Calculations on Al7 Ba2 In1 Ir2 (P2/m) with MACE-MPA-0 (machine-learned potential) yield a formation energy of -0.43 eV/atom.
With BEEF-vdW, we obtain for CrPd6Zn (P4/mmm) (spins parallel) a calculated band gap of 0.00 eV.
With GGA-PBEsol, we obtain for In1 Li1 Ni1 Zr1 (P4₂22) a longitudinal speed of sound in a polycrystal of 4.570 km/s, a transverse speed of sound in a polycrystal of 2.403 km/s and an elastic Debye temperature of 315.8 K.
With LDA, we obtain for Co2 Cr1 Ga1 O6 (R3) a largest spin moment on one atom of 2.361 μB.
Calculations on As2 Bi1 La6 P3 (C2/m) with PET-OMat-S (machine-learned potential) yield a formation energy of -1.46 eV/atom.
Calculations on Au1 Hf4 Pt3 (Pm) with LDA yield a volume of 18.2 Å³/atom.
Calculations on cobalt monogermanide (F4̄3m) with PET-OMat-S (machine-learned potential) yield a formation energy of 0.48 eV/atom.
With HSE, we obtain for Al3 As4 In2 P1 (Imm2) a calculated band gap of 1.87 eV.
Calculations on Pb4CdS3Se2 (I4/mmm) with HSE yield a lattice constant a of 4.264 Å, a lattice constant c of 29.65 Å, a density of 7.363 g/cm³, a mean distance to the nearest neighbour of 2.753 Å, a shortest distance from Se to its first shell of neighbours of 2.685 Å and a longest distance from Se to its first shell of neighbours of 3.323 Å.
Calculations on cadmium pyrosulfate (P1̄) with SevenNet-l3i5 (machine-learned potential) yield a volume of 16.5 Å³/atom.
Calculations on Hg4 Mg2 Pb1 Se7 (R3m) (at a pressure of 4 GPa) with SG4 yield a volume of 27.3 Å³/atom.
Calculations on Ag2 B1 (P6₃/mmc) with r²SCAN yield a density of states within about 0.2 eV of the Fermi level of 0.350 states/eV per atom, a shear modulus (Hill average) of 30.81 GPa, a Young's modulus (Hill average) of 84.66 GPa, an elastic constant C11 of 129.8 GPa, an elastic constant C12 of 90.65 GPa and an elastic constant C13 of 103.6 GPa.
With r²SCAN, we obtain for Bi2 Sb1 Ti1 (Cmc2₁) (at the lattice parameters of HfBi₂Sb) a density of states within about 0.2 eV of the Fermi level of 0.553 states/eV per atom, a shear modulus (Hill average) of 24.35 GPa, a Young's modulus (Hill average) of 62.58 GPa, a Poisson's ratio (Hill average) of 0.285, a longitudinal speed of sound in a polycrystal of 2.985 km/s and a transverse speed of sound in a polycrystal of 1.637 km/s.
Calculations on LiAc2OsSe6 (Fm-3m) with BEEF-vdW yield a lowest optical phonon at the zone centre (negative if imaginary) of -85.23 cm⁻¹.
With LDA, we obtain for Fe5 Ga1 (P4/mmm) a density of states within about 0.2 eV of the Fermi level of 0.875 states/eV per atom, a spin polarisation near the Fermi level of -35.63 % and a largest spin moment on one atom of 2.482 μB.
Calculations on B-ditantalum pentoxide with HSE yield a shortest distance from Ta to its first shell of neighbours of 1.834 Å and a longest distance from Ta to its first shell of neighbours of 2.147 Å.